Simulation summary

formula & system & functional & remark & εF − εc for rigid undoped-host bands at matched electron concentration [eV] & g(EF) of the undoped host in the rigid-band model at equal electron concentration [per eV per cm³] \\
\hline
heavily antimony-doped Si3Ge (P-4m2) with 12.5% germanium-site substitution (1.5×10²¹ cm⁻³) & periodically doped ordered alloy, neutral impurities, r2SCAN cell parameters from before doping, excluding SOC & LAK on r²SCAN geometries & not checked against measurements & 0.499 & 7.3e+21 \\